DFT results

Crystal	System	Method	Remark	Binding energy Eb of the chlorine 2p3/2 level with respect to the Fermi energy after calibration to one experimental line [eV]
0.5 ML O(3-fold hollow)/Mo(110)-(2×1)	Cl atom (bonded to Al) of intact adsorbed AlCl3, coverage 0.89 per nm²	r2SCAN ΔSCF on r2SCAN+rVV10 geometries	its lab check passed, but had no case like this; at best metastable, as a reacted form is lower	199.45